First-principles data

Compound  Symmetry  Theory  Remark  net magnetization [μB per atom]
Au2Sb3  R-3m  r²SCAN+D4  -  0.0
LuMoO₄Cl  P1̄  HSE  -  0.0
Pb8Te  R-3m  r²SCAN  -  0.0
SmPd₃Se₄  Pm3̄n  r²SCAN  4f moments left out  0.0
Cu₂HgSiS₄  I4̄2m  r²SCAN+rVV10  -  0.0
CaCd2O3  P-3m1  r²SCAN  -  0.0
Sr₂Rh₃Zn  R3̄m  GGA-PBEsol  -  0.0
Sr₃PbCl₈  I4/mmm  r²SCAN  -  0.0
Mo₂Ni₃Si Laves phase  -  r²SCAN  the magnetic order is undecided  0.2
Hg₂GeTe₄  I4̄  r²SCAN+rVV10  -  0.0
HfPt₄Zn₃  I4/mmm  r²SCAN  -  0.0
Nb₁₂Ga₃Ge  Pmmm  r²SCAN  -  0.0
Zn₁₂W₁₁SeO₄₈  C2  r²SCANh  -  0.0
La3Bi3O11  Pn-3  HSE  -  0.0
ordered Y₂Zr₁.₈₇₅Ti₀.₁₂₅O₇  R3̄m  r²SCAN  -  0.0
Y3BiO7  Cmcm  r²SCANh  -  0.0